Computed values

With PET-MAD-S 1.6+D3(BJ) (machine-learned potential), we obtain for Ga2In2S3Se (P3m1, No. 156) (under 3 GPa) a softest optical mode frequency at q = 0 (negative if unstable) of 29.66 cm^-1. Calculations on Li3As (Pm-3n, No. 223) with PBEsol (remark: doubtful) yield a static dielectric constant ε0 of 17.4. With WC, we obtain for CoRhBaAs2 (I-4m2, No. 119) a mean density of states in a window of roughly ±0.2 eV centred on EF of 0.871 states/eV per atom. Calculations on GaAu2AgBa (I-4m2, No. 119) with r2SCAN yield a theoretical density of 9.854 g cm⁻³, a mean nearest-neighbour distance of 2.879 Å, a unit-cell parameter a of 4.509 Å, a lattice parameter c of 11.75 Å and a mean bond length between the Ag site and its 4 nearest neighbours of 2.729 Å. Calculations on TaNO (I41md) with PET-OMat-S (machine-learned potential) yield an average κL at 300 K of 11.28 W/mK, a κph(300 K) perpendicular to the c axis of 13.99 W/mK, a κL along the c axis at 300 K of 5.839 W/mK and a mean phonon thermal conductivity κph at 300 K, excluding phonon-isotope scattering of 11.28 W/mK. With SOGGA, we obtain for Cd2MnS3 (P63mc) (remark: not the ground state) a cell volume per atom of 23.3 Å³ per atom. With MACE-MPA-0 (machine-learned potential), we obtain for Cs2MgH4 (I4/mmm) (+2.4% biaxial strain in the (100) plane) a total energy per atom referenced to zero strain of 2.924 meV per atom and an average in-plane stress (tensile positive) of 0.954 GPa. Calculations on FeB (Cmcm, No. 63) with rVV10+SOC yield a theoretical energy band gap of 0.00 eV. As measured, FeB (Pnma) has a band gap of 0 eV (a metal, no gap). With PBEsol, we obtain for ordered Sn0.5Si0.5O2 (P1, No. 1) a frequency of the highest optical mode at Γ in the computed cell of 1047 cm^-1 and a mixing energy relative to SnO2 and SiO2 in the I-4 structure of 5.717 meV per atom. With PBEsol, we obtain for YAu3Ge (P4mm) a C33 of 193.2 GPa, a C44 of 29.66 GPa, a direction-averaged Drude plasma frequency of 4.909 eV, an in-plane Drude plasma frequency of 4.889 eV, an unscreened plasma frequency along c of 4.948 eV and a bulk resistivity × MFP, directional mean of 13.68 10⁻¹⁶ Ω m². Calculations on MgSiPAs (I212121) with HSE06 yield a cell volume per atom of 22.1 Å³ per atom. Calculations on Al2Ru4WTi (P4/mmm, No. 123) with HSE06 yield a formation energy per atom of -0.90 eV/atom. With PBEsol+DMFT, we obtain for NdCoSi3 (I4mm) a max. long-lived d moment (PM state) of 0.049 μB, a largest equal-time local magnetic moment of any d shell of 1.315 μB and a quasiparticle mass renormalization of 1.078. With LDA, we obtain for BiO2 (C2/c, No. 15) (uniaxial strain ∥ [001]: +1%) a theoretical direct band gap of 1.205 eV. In experiments on unstrained BiO2 (monoclinic, C2/c), the optical gap is 2.0 eV (powder, UV-Vis diffuse reflectance). Calculations on FeV3Nb2 (R-3m, No. 166) (under biaxial strain of +1.5% in the (0001) plane) with SCAN yield a mean density of states in a window of roughly ±0.2 eV centred on EF of 0.815 states/eV per atom. Calculations on Ga3AlSr4O10 (Fmm2, No. 42) with r2SCAN yield a CBM effective mass of 0.29 m₀.